DFT results

DFT (r2SCAN) run on Al2Ni2Mg2O9 (P-3c1, No. 165), temperature: 300 finished: κ_L,c(300 K) from DFT (r2SCAN) + phonon BTE = 19.41 W/mK
DFT (r2SCAN) run on SnBe2GeP4 (I-4, No. 82), temperature: 300 finished: κ_L,c(300 K) from DFT (r2SCAN) + phonon BTE = 35.73 W/mK, increase in κ_L from natural abundance to isotopically pure at 300 K in r2SCAN = 19.1 %
DFT (r2SCAN) run on SnPtO4 (Pnma, No. 62), temperature: 300 finished: κ_L,c(300 K) from DFT (r2SCAN) + phonon BTE = 5.95 W/mK
DFT (r2SCAN) run on BN (P63mc), temperature: 300, grain: 20 finished: κ_L,c(300 K) from DFT (r2SCAN) + phonon BTE = 133.71 W/mK; vs measured: BN (hexagonal (α-BN), P63/mmc): thermal conductivity = 2.9 W/(m K) (along c)
r²SCAN+rVV10 run on BeZn2MgS4 (I-42m, No. 121), temperature: 300 finished: κ_L,c(300 K) from DFT (r2SCAN) + phonon BTE = 15.83 W/mK
DFT (r2SCAN) run on BaLa2ThB4O12 (P-1, No. 2), temperature: 300 finished: κ_L,c(300 K) from DFT (r2SCAN) + phonon BTE = 2.15 W/mK
r²SCAN+rVV10 run on Pb2RbCs (I4_1/acd, No. 142), temperature: 300 finished: κ_L,c(300 K) from DFT (r2SCAN) + phonon BTE = 0.24 W/mK
r²SCAN+rVV10 run on Sn3PtSe4S4 (P-3m1, No. 164), temperature: 300 finished: κ_L,c(300 K) from DFT (r2SCAN) + phonon BTE = 0.56 W/mK